First-principles data

Cu2HgS2SeSiTe in Cm, uniaxially strained by +2% along [001] | HSE06 | lattice parameter a 8.169 Å | b-axis lattice constant 7.989 Å | lattice parameter c 6.889 Å | mass density 5.747 g/cm³ | average distance from each atom to its closest neighbor 2.322 Å | smallest first-neighbour distance of sulfur 2.152 Å